Pt3S5Se, two-dimensional (2D) nanosheet / HSE06 (remark: doubtful: it includes the strain energy of another functional's geometry) / energy of mixing from PtSe2 and PtS2 as such sheets 4.526 meV/atom